| Formula | Case | Method | Remark | Result |
|---|---|---|---|---|
| NH₂- and NH-covered beta-phase Si₃N₄(0001) (6.0 and 6.0 per nm², respectively) | C atom (in a molecule with no bond to the surface; bonded to 2 C and Si) of intact adsorbed SiPh(OMe)3, at a coverage of 0.67/nm² | r2SCAN on r2SCAN+rVV10 geometries | less sure, as electrons probably drifted into a level that the hole pulls down | QTAIM charge of C in the presence of the core hole, including the hole's charge -1.50 e; ΔN_Bader of the adsorbate (core-hole state minus ground state, overestimates charge transfer) 0.08 |
| clean Ta(110) surface | C atom (bonded to H and 2 C, and to 3 Ta of the surface; one of 2 alike) of intact adsorbed HfCp(NMe2)3, at a coverage of 0.81/nm² | r2SCAN on r2SCAN+rVV10 geometries | partly dissociated, with a bond stretched by over 18% | Bader atomic charge q(C) in the electronic ground state -0.51 e; QTAIM charge of C in the presence of the core hole, including the hole's charge -1.24 e; ΔN_Bader of the adsorbate (core-hole state minus ground state, overestimates charge transfer) 0.79; initial-state C 1s CLS range over like atoms (max − min) 0.11 eV |
| clean Mo(110) surface | C atom (in C8H21N2Si; bonded to N and 3 C; one of 2 alike) of reacted SiH2(NHtBu)2 (split into C8H21N2Si (on Mo) and H (on Mo)), at a coverage of 0.65/nm² | r2SCAN on r2SCAN+rVV10 geometries | other products may be lower | Bader atomic charge q(C) in the electronic ground state 0.38 e; QTAIM charge of C in the presence of the core hole, including the hole's charge -0.70 e; ΔN_Bader of the adsorbate (core-hole state minus ground state, overestimates charge transfer) 0.54; initial-state C 1s CLS range over like atoms (max − min) 0.05 eV |
| aminated (001) surface of monoclinic HfO₂ with 3.8 bridging NH₂ and 3.8 bridging OH groups per nm² | C atom (bonded to H, N and C; one of 2 alike) of intact adsorbed pyridine, at a coverage of 0.95/nm² | r2SCAN on r2SCAN+rVV10 geometries | the surface is metastable, as it has a lower form; less sure, as electrons probably drifted into a level that the hole pulls down | QTAIM charge of C in the presence of the core hole, including the hole's charge -0.71 e; ΔN_Bader of the adsorbate (core-hole state minus ground state, overestimates charge transfer) 0.18 |